Relaxed structures from a DFT study of the reaction O-Mn(EtCp)* + HCOOH → O-Mn(O2CH)* + EtCpH (co-reactant's ligand exchange; following O-H* + Mn(EtCp)2 → O-Mn(EtCp)* + EtCpH; the grafted Mn is bonded to one O and one OH of the surface) on α-cristobalite SiO2(101) with 4.9 single silanols per nm²

They can include metastable forms and reference structures, such as a clean host or a free molecule. Learned potentials proposed many of the starting structures, and made any amorphous part.

A slab (C7H24MnO64Si32, net moment 5 μB), relaxed in r2SCAN+rVV10 with the first 40 atoms held:
128
Lattice="12.8567 0 0 -2.0524 12.6918 0 0 0 25" pbc="T T F"
H 7.08 2.814 6
H 3.353 5.987 6
H -0.375 9.16 6
H 8.755 12.333 6
H 1.73 0.184 6.474
H 10.859 3.357 6.474
H 7.132 6.53 6.474
H 3.405 9.703 6.474
O 5.86 1.102 7.332
O 2.133 4.275 7.332
O 11.262 7.448 7.332
O 7.535 10.621 7.332
Si 6.589 2.542 7.355
Si 2.862 5.715 7.355
Si -0.866 8.888 7.355
Si 8.264 12.061 7.355
Si 2.254 0.294 7.843
O 9.266 0.518 7.774
Si 11.383 3.467 7.843
O 5.539 3.691 7.774
Si 7.656 6.64 7.843
O 1.812 6.864 7.774
Si 3.929 9.813 7.843
O 10.942 10.037 7.774
O 0 2.816 7.898
O 9.129 5.989 7.898
O 5.402 9.162 7.898
O 1.675 12.335 7.898
Si 5.232 0.017 8.345
O 2.383 1.84 8.29
Si 1.505 3.19 8.345
O 11.512 5.013 8.29
Si 10.634 6.363 8.345
O 7.785 8.186 8.29
Si 6.907 9.536 8.345
O 4.058 11.358 8.29
O 7.806 2.577 8.414
O 4.078 5.75 8.414
O 0.351 8.923 8.414
O 9.48 12.096 8.414
Si 9.106 1.72 8.851
O 10.407 2.676 8.864
Si 5.376 4.889 8.855
O 6.678 5.847 8.865
Si 1.652 8.068 8.86
O 2.957 9.019 8.862
Si 10.777 11.238 8.851
O -0.776 12.191 8.864
O 5.286 0.665 9.816
O 1.521 3.824 9.83
O 10.652 7.001 9.826
O 6.914 10.17 9.83
O 5.18 4.298 10.346
O 10.541 10.667 10.342
O 8.923 1.147 10.352
O 1.474 7.532 10.376
Si 4.564 0.394 11.227
O 0.043 2.179 11.249
O 9.168 5.354 11.236
O 1.737 11.671 11.152
Si 0.854 3.583 11.275
Si 9.97 6.762 11.262
O 5.474 8.511 11.272
Si 6.252 9.931 11.277
O 3.545 1.61 11.524
O -0.143 4.808 11.615
O 8.96 7.977 11.594
O 5.236 11.141 11.621
Si 9.39 1.372 11.886
Si 5.633 4.496 11.89
Si 1.918 7.758 11.922
Si 11.052 10.87 11.865
O -0.334 10.252 12.038
O 7.116 3.913 12.145
O 10.85 0.755 12.165
O 3.385 7.145 12.2
O -1.685 12.436 12.246
O 9.501 2.938 12.258
O 5.729 6.064 12.256
O 2.02 9.315 12.335
O 5.709 0.421 12.379
Si 12.404 1.125 12.384
O 2.01 3.569 12.408
Si 8.658 4.31 12.374
O 11.124 6.771 12.396
Si 4.948 7.466 12.405
O 7.419 9.968 12.401
Si 1.187 10.719 12.366
Si 3.327 2.676 12.726
Si 8.74 9.098 12.745
Si 4.997 12.298 12.724
O 8.321 0.594 12.826
O 4.592 3.685 12.829
Si -0.395 5.934 12.754
O 0.857 6.95 12.846
O 10.014 10.088 12.836
O 1.402 11.494 13.742
O 8.887 4.998 13.836
O -0.209 1.789 13.853
O 5.232 8.106 13.874
H 3.209 0.897 14.063
O 3.02 1.852 14.095
H 0.7 1.738 14.18
H 9.791 4.95 14.177
O -0.737 5.22 14.178
H 6.156 8.102 14.159
O 8.384 8.371 14.161
O 4.682 11.61 14.192
H 8.761 7.498 14.32
H -0.338 4.361 14.354
H -0.29 9.163 14.442
H 5.357 11.024 14.551
Mn 2.61 10.846 15.102
H 11.392 8.162 15.292
C -0.63 8.854 15.431
H 0.86 7.321 15.671
H 3.378 7.938 15.693
H -1.015 9.74 15.942
C 0.497 8.192 16.221
C 3.018 8.809 16.221
C 1.661 9.085 16.531
C 3.828 9.851 16.749
H 4.909 9.889 16.731
H 0.091 7.808 17.165
C 1.632 10.321 17.226
C 2.965 10.798 17.365
H 0.747 10.82 17.595
H 3.27 11.694 17.886

A slab (CH16MnO66Si32, net moment 5 μB), relaxed in r2SCAN+rVV10 with the first 40 atoms held:
116
Lattice="12.8567 0 0 -2.0524 12.6918 0 0 0 25" pbc="T T F"
H 7.08 2.814 6
H 3.353 5.987 6
H -0.375 9.16 6
H 8.755 12.333 6
H 1.73 0.184 6.474
H 10.859 3.357 6.474
H 7.132 6.53 6.474
H 3.405 9.703 6.474
O 5.86 1.102 7.332
O 2.133 4.275 7.332
O 11.262 7.448 7.332
O 7.535 10.621 7.332
Si 6.589 2.542 7.355
Si 2.862 5.715 7.355
Si -0.866 8.888 7.355
Si 8.264 12.061 7.355
Si 2.254 0.294 7.843
O 9.266 0.518 7.774
Si 11.383 3.467 7.843
O 5.539 3.691 7.774
Si 7.656 6.64 7.843
O 1.812 6.864 7.774
Si 3.929 9.813 7.843
O 10.942 10.037 7.774
O 0 2.816 7.898
O 9.129 5.989 7.898
O 5.402 9.162 7.898
O 1.675 12.335 7.898
Si 5.232 0.017 8.345
O 2.383 1.84 8.29
Si 1.505 3.19 8.345
O 11.512 5.013 8.29
Si 10.634 6.363 8.345
O 7.785 8.186 8.29
Si 6.907 9.536 8.345
O 4.058 11.358 8.29
O 7.806 2.577 8.414
O 4.078 5.75 8.414
O 0.351 8.923 8.414
O 9.48 12.096 8.414
Si 9.104 1.719 8.85
O 10.41 2.671 8.866
Si 5.379 4.894 8.854
O 6.682 5.848 8.864
Si 1.65 8.068 8.858
O 2.956 9.017 8.861
Si 10.777 11.235 8.853
O -0.78 12.196 8.864
O 5.272 0.655 9.824
O 1.515 3.791 9.847
O 10.661 7.004 9.823
O 6.926 10.187 9.82
O 8.896 1.147 10.346
O 10.56 10.649 10.341
O 5.195 4.339 10.362
O 1.458 7.513 10.362
Si 4.552 0.383 11.236
O 9.246 5.304 11.231
O 5.492 8.493 11.216
O 1.702 11.679 11.187
O 0.048 2.176 11.331
Si 0.863 3.577 11.303
Si 9.993 6.741 11.262
Si 6.262 9.916 11.259
O 3.578 1.633 11.563
O -0.12 4.809 11.639
O 8.949 7.925 11.599
O 5.226 11.105 11.615
Si 9.369 1.334 11.882
Si 5.681 4.543 11.896
Si 1.933 7.757 11.897
Si 11.064 10.822 11.872
O 10.829 0.683 12.112
O 7.156 3.941 12.126
O 3.4 7.12 12.127
O -0.325 10.214 12.072
O 9.512 2.889 12.285
O 5.768 6.102 12.305
O 2.054 9.31 12.285
O -1.704 12.393 12.262
O 5.7 0.382 12.396
Si 12.371 1.069 12.38
O 2.024 3.557 12.436
Si 8.705 4.286 12.38
O 11.149 6.781 12.392
Si 4.944 7.489 12.374
O 7.425 9.938 12.382
Si 1.197 10.693 12.413
Si 3.386 2.735 12.731
Si 8.733 9.056 12.742
Si 5.002 12.242 12.743
O 8.31 0.553 12.823
O 4.638 3.734 12.833
Si -0.37 5.954 12.761
O 0.891 6.954 12.846
O 10.013 10.039 12.827
O 8.937 4.989 13.833
O 5.151 8.226 13.816
O 1.39 11.432 13.793
O -0.23 1.735 13.859
O 3.217 1.943 14.167
H 9.842 4.955 14.173
O -0.729 5.262 14.194
H 6.05 8.203 14.173
O 8.371 8.341 14.159
H 4.71 10.572 14.214
O 4.676 11.538 14.186
H 8.718 7.455 14.312
H 2.299 1.706 14.355
H -0.179 4.531 14.486
H 12.254 1.262 14.607
Mn 4.589 0.005 14.686
O 6.069 1.549 15.111
C 5.771 1.386 16.321
O 4.901 0.541 16.688
H 6.274 1.991 17.09

A slab (CH16MnO66Si32, net moment 5 μB), relaxed in r2SCAN+rVV10 with the first 40 atoms held:
116
Lattice="12.8567 0 0 -2.0524 12.6918 0 0 0 25" pbc="T T F"
H 7.08 2.814 6
H 3.353 5.987 6
H -0.375 9.16 6
H 8.755 12.333 6
H 1.73 0.184 6.474
H 10.859 3.357 6.474
H 7.132 6.53 6.474
H 3.405 9.703 6.474
O 5.86 1.102 7.332
O 2.133 4.275 7.332
O 11.262 7.448 7.332
O 7.535 10.621 7.332
Si 6.589 2.542 7.355
Si 2.862 5.715 7.355
Si -0.866 8.888 7.355
Si 8.264 12.061 7.355
Si 2.254 0.294 7.843
O 9.266 0.518 7.774
Si 11.383 3.467 7.843
O 5.539 3.691 7.774
Si 7.656 6.64 7.843
O 1.812 6.864 7.774
Si 3.929 9.813 7.843
O 10.942 10.037 7.774
O 0 2.816 7.898
O 9.129 5.989 7.898
O 5.402 9.162 7.898
O 1.675 12.335 7.898
Si 5.232 0.017 8.345
O 2.383 1.84 8.29
Si 1.505 3.19 8.345
O 11.512 5.013 8.29
Si 10.634 6.363 8.345
O 7.785 8.186 8.29
Si 6.907 9.536 8.345
O 4.058 11.358 8.29
O 7.806 2.577 8.414
O 4.078 5.75 8.414
O 0.351 8.923 8.414
O 9.48 12.096 8.414
Si 9.104 1.719 8.85
O 10.41 2.671 8.866
Si 5.379 4.894 8.854
O 6.682 5.848 8.864
Si 1.65 8.068 8.857
O 2.956 9.018 8.861
Si 10.778 11.235 8.853
O -0.779 12.196 8.864
O 5.272 0.655 9.824
O 1.515 3.793 9.847
O 10.66 7.004 9.823
O 6.925 10.188 9.82
O 8.895 1.146 10.346
O 10.562 10.651 10.342
O 5.196 4.339 10.362
O 1.458 7.511 10.361
Si 4.552 0.385 11.236
O 9.243 5.307 11.233
O 5.491 8.495 11.217
O 1.702 11.682 11.189
O 0.05 2.175 11.328
Si 0.862 3.577 11.302
Si 9.992 6.743 11.262
Si 6.262 9.918 11.259
O 3.579 1.637 11.562
O -0.122 4.809 11.638
O 8.95 7.929 11.599
O 5.226 11.108 11.615
Si 9.368 1.334 11.88
Si 5.681 4.544 11.896
Si 1.933 7.757 11.895
Si 11.065 10.825 11.874
O 10.828 0.683 12.109
O 7.155 3.94 12.128
O 3.401 7.119 12.127
O -0.325 10.217 12.076
O 9.513 2.891 12.282
O 5.77 6.103 12.302
O 2.054 9.31 12.281
O -1.703 12.396 12.264
O 5.701 0.385 12.396
Si 12.369 1.071 12.378
O 2.023 3.558 12.436
Si 8.705 4.287 12.381
O 11.148 6.781 12.392
Si 4.944 7.489 12.374
O 7.425 9.941 12.381
Si 1.198 10.693 12.415
Si 3.385 2.737 12.731
Si 8.733 9.059 12.742
Si 5.002 12.244 12.743
O 8.311 0.555 12.824
O 4.636 3.738 12.834
Si -0.37 5.955 12.761
O 0.891 6.954 12.845
O 10.012 10.043 12.828
O 8.938 4.986 13.835
O 5.15 8.225 13.817
O 1.394 11.43 13.796
O -0.235 1.74 13.856
O 3.217 1.945 14.166
H 9.844 4.953 14.173
O -0.728 5.264 14.194
H 6.05 8.204 14.173
O 8.37 8.345 14.16
H 4.707 10.574 14.213
O 4.677 11.54 14.187
H 8.723 7.462 14.317
H 2.299 1.716 14.362
H -0.17 4.541 14.492
H 12.217 1.29 14.602
Mn 4.584 0.008 14.69
O 6.062 1.549 15.118
C 5.74 1.409 16.325
O 4.862 0.573 16.692
H 6.229 2.029 17.092

A slab (CH16MnO66Si32, net moment 5 μB), relaxed in r2SCAN+rVV10 with the first 40 atoms held:
116
Lattice="12.8567 0 0 -2.0524 12.6918 0 0 0 25" pbc="T T F"
H 7.08 2.814 6
H 3.353 5.987 6
H -0.375 9.16 6
H 8.755 12.333 6
H 1.73 0.184 6.474
H 10.859 3.357 6.474
H 7.132 6.53 6.474
H 3.405 9.703 6.474
O 5.86 1.102 7.332
O 2.133 4.275 7.332
O 11.262 7.448 7.332
O 7.535 10.621 7.332
Si 6.589 2.542 7.355
Si 2.862 5.715 7.355
Si -0.866 8.888 7.355
Si 8.264 12.061 7.355
Si 2.254 0.294 7.843
O 9.266 0.518 7.774
Si 11.383 3.467 7.843
O 5.539 3.691 7.774
Si 7.656 6.64 7.843
O 1.812 6.864 7.774
Si 3.929 9.813 7.843
O 10.942 10.037 7.774
O 0 2.816 7.898
O 9.129 5.989 7.898
O 5.402 9.162 7.898
O 1.675 12.335 7.898
Si 5.232 0.017 8.345
O 2.383 1.84 8.29
Si 1.505 3.19 8.345
O 11.512 5.013 8.29
Si 10.634 6.363 8.345
O 7.785 8.186 8.29
Si 6.907 9.536 8.345
O 4.058 11.358 8.29
O 7.806 2.577 8.414
O 4.078 5.75 8.414
O 0.351 8.923 8.414
O 9.48 12.096 8.414
Si 9.103 1.72 8.848
Si 5.381 4.896 8.848
O 10.408 2.671 8.866
O 6.681 5.852 8.862
Si 1.649 8.065 8.857
O 2.954 9.018 8.862
Si 10.777 11.237 8.855
O -0.776 12.192 8.864
O 5.258 0.643 9.835
O 1.535 3.783 9.849
O 10.664 7.005 9.822
O 6.928 10.19 9.82
O 8.877 1.147 10.341
O 5.212 4.33 10.349
O 10.548 10.669 10.348
O 1.462 7.481 10.351
O 9.249 5.301 11.224
O 5.474 8.506 11.205
O 1.725 11.666 11.226
Si 4.553 0.382 11.26
O 0.054 2.137 11.277
Si 0.877 3.534 11.3
Si 10.007 6.733 11.264
Si 6.268 9.913 11.258
O 3.573 1.616 11.61
O -0.121 4.76 11.631
O 8.965 7.916 11.61
O 5.239 11.108 11.627
Si 9.389 1.333 11.863
Si 5.7 4.556 11.875
Si 1.938 7.708 11.887
Si 11.064 10.823 11.879
O 10.844 0.672 12.046
O -0.329 10.193 12.039
O 7.164 3.932 12.131
O 3.414 7.088 12.12
O 9.53 2.887 12.269
O 5.812 6.119 12.263
O 2.051 9.265 12.26
O -1.691 12.383 12.308
O 5.716 0.399 12.415
Si 12.377 1.063 12.369
Si 8.718 4.28 12.373
O 11.169 6.754 12.387
Si 4.953 7.483 12.359
O 7.426 9.922 12.383
Si 1.193 10.642 12.404
O 2.019 3.511 12.451
Si 8.74 9.048 12.748
Si 5.021 12.261 12.728
O 8.331 0.563 12.824
Si 3.405 2.739 12.767
O 4.633 3.787 12.809
Si -0.362 5.901 12.756
O 0.903 6.899 12.838
O 10.016 10.032 12.833
O 12.532 1.765 13.833
O 8.952 4.973 13.829
O 5.173 8.205 13.808
O 1.368 11.317 13.819
O 3.34 2.004 14.222
H 9.859 4.937 14.166
O -0.723 5.194 14.18
H 6.073 8.155 14.16
O 8.37 8.338 14.167
O 4.668 11.591 14.194
H 8.739 7.463 14.335
H 4.856 10.65 14.315
H -0.298 4.35 14.37
H 0.164 1.276 14.499
H 4.046 2.259 14.841
Mn 2.581 12.396 14.798
O 5.532 1.467 15.686
C 5.543 0.842 16.791
O 3.031 12.371 16.89
H 5.968 1.337 17.675

A slab (CH16MnO66Si32, net moment 5 μB), relaxed in r2SCAN+rVV10 with the first 40 atoms held:
116
Lattice="12.8567 0 0 -2.0524 12.6918 0 0 0 25" pbc="T T F"
H 7.08 2.814 6
H 3.353 5.987 6
H -0.375 9.16 6
H 8.755 12.333 6
H 1.73 0.184 6.474
H 10.859 3.357 6.474
H 7.132 6.53 6.474
H 3.405 9.703 6.474
O 5.86 1.102 7.332
O 2.133 4.275 7.332
O 11.262 7.448 7.332
O 7.535 10.621 7.332
Si 6.589 2.542 7.355
Si 2.862 5.715 7.355
Si -0.866 8.888 7.355
Si 8.264 12.061 7.355
Si 2.254 0.294 7.843
O 9.266 0.518 7.774
Si 11.383 3.467 7.843
O 5.539 3.691 7.774
Si 7.656 6.64 7.843
O 1.812 6.864 7.774
Si 3.929 9.813 7.843
O 10.942 10.037 7.774
O 0 2.816 7.898
O 9.129 5.989 7.898
O 5.402 9.162 7.898
O 1.675 12.335 7.898
Si 5.232 0.017 8.345
O 2.383 1.84 8.29
Si 1.505 3.19 8.345
O 11.512 5.013 8.29
Si 10.634 6.363 8.345
O 7.785 8.186 8.29
Si 6.907 9.536 8.345
O 4.058 11.358 8.29
O 7.806 2.577 8.414
O 4.078 5.75 8.414
O 0.351 8.923 8.414
O 9.48 12.096 8.414
Si 9.108 1.72 8.851
O 10.408 2.677 8.865
Si 5.379 4.895 8.853
O 6.681 5.85 8.863
Si 1.65 8.063 8.853
O 2.952 9.02 8.862
Si 10.777 11.236 8.853
O -0.776 12.192 8.863
O 5.224 0.632 9.848
O 1.52 3.832 9.822
O 10.656 7.012 9.82
O 6.951 10.184 9.818
O 1.464 7.463 10.34
O 10.55 10.656 10.341
O 8.929 1.148 10.354
O 5.204 4.338 10.359
O 0.075 2.164 11.249
O 9.202 5.35 11.233
O 5.445 8.535 11.199
Si 6.261 9.93 11.242
Si 4.538 0.416 11.298
Si 0.848 3.588 11.263
Si 9.984 6.769 11.26
O 1.674 11.717 11.296
O -0.179 4.793 11.59
O 8.957 7.971 11.592
O 5.25 11.154 11.558
O 3.595 1.67 11.671
Si 9.413 1.371 11.884
Si 5.676 4.574 11.892
Si 1.926 7.706 11.874
Si 11.054 10.845 11.871
O 3.404 7.1 12.137
O -0.352 10.189 12.068
O 10.873 0.757 12.158
O 7.14 3.953 12.157
O 2.041 9.271 12.213
O -1.669 12.412 12.24
O 9.51 2.934 12.263
O 5.803 6.145 12.257
O 5.722 0.391 12.43
Si 12.434 1.108 12.382
O 2.005 3.626 12.387
Si 8.691 4.32 12.382
O 11.14 6.789 12.39
Si 4.942 7.506 12.355
O 7.392 9.944 12.396
Si 1.171 10.63 12.422
Si -0.394 5.922 12.736
Si 8.725 9.087 12.745
Si 5.039 12.276 12.689
O 8.34 0.585 12.821
Si 3.347 2.821 12.796
O 4.614 3.825 12.847
O 0.881 6.909 12.824
O 9.984 10.091 12.832
O -0.178 1.77 13.85
O 8.938 5.004 13.84
O 5.183 8.239 13.8
O 1.367 11.211 13.88
O 4.754 11.495 14.132
H 0.721 1.706 14.201
H 9.85 4.97 14.163
O -0.752 5.205 14.156
H 6.079 8.143 14.155
O 8.366 8.359 14.158
H 5.094 10.589 14.197
O 3.013 2.208 14.252
H 8.755 7.494 14.325
H -0.32 4.367 14.354
H 3.743 1.973 14.853
Mn 2.753 11.833 14.985
O 5.057 1.171 15.71
C 5.339 0.658 16.835
O 3.311 12.103 16.992
H 5.57 1.317 17.683

A slab (CH16MnO66Si32, net moment 5 μB), relaxed in r2SCAN+rVV10 with the first 40 atoms held:
116
Lattice="12.8567 0 0 -2.0524 12.6918 0 0 0 25" pbc="T T F"
H 7.08 2.814 6
H 3.353 5.987 6
H -0.375 9.16 6
H 8.755 12.333 6
H 1.73 0.184 6.474
H 10.859 3.357 6.474
H 7.132 6.53 6.474
H 3.405 9.703 6.474
O 5.86 1.102 7.332
O 2.133 4.275 7.332
O 11.262 7.448 7.332
O 7.535 10.621 7.332
Si 6.589 2.542 7.355
Si 2.862 5.715 7.355
Si -0.866 8.888 7.355
Si 8.264 12.061 7.355
Si 2.254 0.294 7.843
O 9.266 0.518 7.774
Si 11.383 3.467 7.843
O 5.539 3.691 7.774
Si 7.656 6.64 7.843
O 1.812 6.864 7.774
Si 3.929 9.813 7.843
O 10.942 10.037 7.774
O 0 2.816 7.898
O 9.129 5.989 7.898
O 5.402 9.162 7.898
O 1.675 12.335 7.898
Si 5.232 0.017 8.345
O 2.383 1.84 8.29
Si 1.505 3.19 8.345
O 11.512 5.013 8.29
Si 10.634 6.363 8.345
O 7.785 8.186 8.29
Si 6.907 9.536 8.345
O 4.058 11.358 8.29
O 7.806 2.577 8.414
O 4.078 5.75 8.414
O 0.351 8.923 8.414
O 9.48 12.096 8.414
Si 9.104 1.721 8.842
Si 5.381 4.895 8.844
O 10.41 2.67 8.866
O 6.68 5.852 8.863
Si 1.648 8.064 8.859
O 2.954 9.017 8.862
Si 10.777 11.236 8.857
O -0.776 12.194 8.864
O 5.275 0.653 9.828
O 10.675 7.016 9.817
O 6.888 10.18 9.831
O 1.548 3.775 9.855
O 8.875 1.144 10.33
O 5.218 4.294 10.332
O 1.453 7.478 10.35
O 10.557 10.677 10.355
Si 4.57 0.354 11.24
O 9.249 5.32 11.203
O 1.761 11.631 11.191
O 0.097 2.129 11.308
Si 0.908 3.529 11.313
Si 10.019 6.745 11.258
O 5.476 8.533 11.3
Si 6.273 9.937 11.304
O 3.567 1.574 11.601
O -0.094 4.747 11.648
O 8.983 7.926 11.612
O 5.271 11.142 11.716
Si 9.409 1.353 11.838
Si 5.728 4.538 11.847
Si 1.95 7.688 11.884
Si 11.081 10.824 11.884
O 10.85 0.653 12.012
O -0.306 10.202 12.03
O 7.192 3.909 12.106
O 3.417 7.041 12.085
O 9.589 2.912 12.215
O 5.83 6.099 12.206
Si 8.743 4.282 12.344
O 2.064 9.242 12.265
O -1.691 12.381 12.331
O 5.707 0.391 12.416
Si 12.373 1.057 12.371
O 11.182 6.744 12.38
Si 4.948 7.446 12.388
O 7.471 9.945 12.387
Si 1.223 10.627 12.388
O 2.062 3.504 12.461
Si 3.445 2.716 12.733
O 8.34 0.652 12.828
O 4.672 3.757 12.795
Si -0.352 5.895 12.762
O 0.914 6.89 12.846
Si 8.765 9.052 12.759
O 10.053 10.023 12.846
Si 5.053 12.31 12.804
O 12.493 1.798 13.823
O 8.966 4.956 13.811
O 1.406 11.34 13.786
O 5.083 8.019 13.893
H 9.878 4.947 14.137
O 3.462 1.911 14.174
O -0.721 5.184 14.184
H 5.964 8.225 14.225
O 8.411 8.34 14.177
H -0.332 4.318 14.345
H 8.724 7.44 14.314
O 4.716 11.786 14.299
H 12.334 1.262 14.604
Mn 2.599 12.565 14.594
H 3.8 2.395 14.938
H 5.124 12.258 15.133
O 5.298 1.033 16.086
O 7.439 0.384 16.329
C 6.453 1.067 16.637
H 6.552 1.786 17.465
